bare TiN(100) against amorphous SiO$_{2}$ terminated by 4.1 OH per nm², initial uptake of RuO4 with no inhibitor, precursor at 10 Pa by transition-state theory on r2SCAN+rVV10 (no better than guessing on published processes) (remark: this method missed its lab check on sticking probabilities; first steps on ideal surfaces, not a film's selectivity; one patch of a glass that a learned potential made; the limits are for a further step that takes 1 s or no time; the slab has a lower form; this approach missed its lab check on selectivity; uptake on TiN(100) may be too high) => lower limit of log10 of the uptake rate on TiN(100) over that on SiO2 (150 °C) 11.3, lower limit of log10 of the uptake rate on TiN(100) over that on SiO2 (250 °C) 10.0, lower limit of log10 of the uptake rate on TiN(100) over that on SiO2 (350 °C) 9.1, upper limit of log10 of the uptake rate on TiN(100) over that on SiO2 (150 °C) 23.4, upper limit of log10 of the uptake rate on TiN(100) over that on SiO2 (250 °C) 22.0, upper limit of log10 of the uptake rate on TiN(100) over that on SiO2 (350 °C) 21.1